First-principles data

MACE-MPA-0+D3(BJ) (machine-learned potential) run on KAlSe2 [I-42d], at 2 GPa finished: atomic volume = 25.9 Å3/atom